Simulation summary

r2SCAN+rVV10 predicts that glassy Al-Hf-O-N (cation ratio Al:Hf = 73:27, N/(N+O) = 0.47) (remark: a learned potential made the glass) has a mean Born charge (Al) of 2.75 e, a mean Born charge (Hf) of 4.49 e, a mean Born charge (N) of -2.63 e and a mean Born charge (O) of -2.25 e.

r2SCAN+rVV10 predicts that glassy Si-Ca-B-Al-O-N (cation ratio Si:Ca:B:Al = 41:25:19:15, N/(N+O) = 0.1) (remark: a learned potential made the glass) has a mean Born charge (Al) of 2.69 e, a mean Born charge (B) of 1.96 e, a mean Born charge (Ca) of 2.36 e, a mean Born charge (N) of -1.97 e, a mean Born charge (O) of -1.73 e and a mean Born charge (Si) of 3.10 e.